| formula | space group | system | functional | surface energy per unit area [J m⁻²] |
|---|---|---|---|---|
| chalcopyrite CdSnAs2 | I-42d | (110) surface | r²SCAN+rVV10 | 0.7 |
| Cs4AgAu3 | Im-3m | (211) surface | r2SCAN | 0.2 |
| strontium digermanide (SrGe2) | P-3m1, #164 | (02-21) surface | r2SCAN | 0.7 |
| Zr2Mn2YLi3N6 (001) surface | Cm, #8 | - | r2SCAN | 0.9 |